Simulation summary

r²SCAN+rVV10 run on TbSmGeCl2 [#156] finished: electron eff. mass (ab plane) = 0.21 m₀, effective mass of electrons along the crystallographic c axis = 0.88 m₀